Simulation summary

formula; case; method; remark; result
reaction Ir(MeCp)(cod)* → Ir(cyclo[CCH2CH2CHCHCH2CH2CH])(MeCp)* + H* on Ir(211) precovered with 1.1 (MeCp) per nm²; 1.82 nm² cell, cod: 1,5-cyclooctadiene; RPBE//rev-vdW-DF2; an adsorbate's ring lies on the surface, and has nearly left its metal; activation barrier from the adsorbed reactant 0.52 eV
reaction Ti(N(CH3)2)2Cl2* → Ti(N(CH3)2)2Cl* + Cl* on Si/Ti-terminated Ti5Si3(0001); -; optB88-vdW//rev-vdW-DF2; "the same calculation in rev-vdW-DF2 missed its lab check; the program warned about an electronic state; the barrier may be far too high, as the path may not begin at the reactant's lowest pose; it probably has a faster way to split"; "activation barrier from the adsorbed reactant 0.54 eV; energy of the transition state relative to the gas-phase reactant -2.92 eV"